HSE06 predicts that Y2S3 (space group Ia-3) has a calculated minimum direct band gap of 3.14 eV and a calculated band gap with SOC of 3.12 eV. When Y2S3 (monoclinic, P21/m) is measured, the band gap is 2.58 eV. r2SCAN+rVV10 gives C16H16CaO5S (space group Cmc21) a calculated minimum direct band gap of 3.95 eV. HSE06 gives NaCrTiO4 (space group Imma, orthorhombic) a calculated minimum direct band gap of 3.48 eV. HSE06 predicts that Ba3InSe4Br (space group I4/mcm) has a calculated minimum direct band gap of 3.29 eV and a calculated band gap with SOC of 3.06 eV. HSE06 gives Nb2TeS3 (space group Pm, monoclinic) a calculated minimum direct band gap of 0.60 eV. HSE06 predicts that AcCoRhO6 (space group P312, trigonal) has a calculated minimum direct band gap of 1.06 eV. GW (G0W0@HSE06) predicts that HgCdTeSe (space group R3m, rhombohedral) has a calculated minimum direct band gap of 0.59 eV, a VBM quasiparticle weight Z of 0.73 and a Z factor at the conduction band edge of 0.75. r²SCAN predicts that Na2RuCl6 (space group P21/c, monoclinic) has a calculated minimum direct band gap of 0.51 eV. r²SCAN predicts that Nb4Rh5As5 (space group I-4) has a calculated minimum direct band gap of 1.21 eV. HSE06 predicts that Na2TcH9 (space group P-62m, hexagonal) has a calculated minimum direct band gap of 5.61 eV and a calculated band gap with SOC of 5.61 eV. HSE06 gives CsRbCu2Se2 (space group P21/m, monoclinic) a calculated minimum direct band gap of 2.62 eV and a calculated band gap with SOC of 2.60 eV. HSE06 predicts that HfVF6 (space group Fm-3m, cubic) has a calculated minimum direct band gap of 4.07 eV and a calculated band gap with SOC of 3.94 eV. HSE06 predicts that La5As2O10Cl (space group C2/m, monoclinic) has a calculated minimum direct band gap of 4.58 eV and a calculated band gap with SOC of 4.54 eV. HSE06 gives Sr3PuO6 (space group R-3, rhombohedral) a calculated minimum direct band gap of 2.80 eV. HSE06 gives Sr2MnNbO6 (space group C2/m, monoclinic) a calculated minimum direct band gap of 2.72 eV. HSE06 predicts that HoBi2O4Cl (space group P4/mmm, tetragonal) (remark: 4f levels left out) has a calculated minimum direct band gap of 2.78 eV, a calculated band gap with SOC of 2.27 eV and a calculated direct gap Eg,dir with spin-orbit coupling included of 2.63 eV. HSE06 predicts that Na2MgGeCl6 (space group R3) has a calculated minimum direct band gap of 4.84 eV and a calculated band gap with SOC of 4.68 eV. r2SCAN+rVV10 gives C7H6N2O3 (space group P21/c, monoclinic) a calculated minimum direct band gap of 2.09 eV. HSE06 predicts that KLiWO4·H2O (space group Pbca, orthorhombic) has a calculated minimum direct band gap of 6.81 eV, a calculated band gap with SOC of 6.80 eV and a calculated direct gap Eg,dir with spin-orbit coupling included of 6.80 eV. HSE06 gives Cu2MgMn4(PO4)6 (space group P1, triclinic) a calculated minimum direct band gap of 2.94 eV. HSE06 gives NaSbF6 (space group Fm-3m, cubic) a calculated minimum direct band gap of 7.71 eV, a calculated band gap with SOC of 7.70 eV and a calculated direct gap Eg,dir with spin-orbit coupling included of 7.70 eV. r2SCAN+U+rVV10 gives Pb5CuBr12 (space group C2/m, monoclinic) a calculated minimum direct band gap of 0.78 eV and a calculated band gap with SOC of 0.73 eV. HSE06 predicts that GeV4Se4S4 (space group F-43m, cubic) has a calculated minimum direct band gap of 0.74 eV. r2SCAN+rVV10 gives ZnRu2(NH3)6Br7 (space group P21/m) a calculated minimum direct band gap of 1.13 eV. HSE06 predicts that SrBe2(PO4)2 (space group P21/c, monoclinic) has a calculated minimum direct band gap of 7.73 eV and a calculated band gap with SOC of 7.73 eV. HSE06 gives Cs3Cu2F7 (space group I4/mmm, tetragonal) a calculated minimum direct band gap of 3.85 eV. HSE06 gives BaGe2S5 (space group Fd-3m, cubic) a calculated minimum direct band gap of 3.36 eV and a calculated band gap with SOC of 3.36 eV. HSE06 predicts that Ba3Lu2O5Te (space group P4/mmm, tetragonal) has a calculated minimum direct band gap of 3.00 eV, a calculated band gap with SOC of 2.72 eV and a calculated direct gap Eg,dir with spin-orbit coupling included of 2.72 eV. HSE06 predicts that Na3Ce2PuS6 (space group C2/m, monoclinic) has a calculated minimum direct band gap of 2.81 eV. HSE06 predicts that Ca4AsBr5 (space group C2/m) has a calculated minimum direct band gap of 2.69 eV and a calculated band gap with SOC of 2.65 eV. r2SCAN+rVV10 predicts that AgPSe2 (space group P212121) has a calculated minimum direct band gap of 1.63 eV. HSE06 predicts that GaSiAsS (space group P3m1, trigonal) has a calculated minimum direct band gap of 2.13 eV and a calculated band gap with SOC of 1.77 eV.